DFT results

r²SCAN+rVV10 predicts that SnCl4 adsorbed at the fluorinated (0001) face of α-Al2O3, 15.3 bridging F per square nanometre (0.73 intact molecules per nm²) has a shortest non-bonded adsorbate Cl to surface F distance of 3.18 Å and a largest Δd(Sn-Cl) on adsorption of 0.001 Å.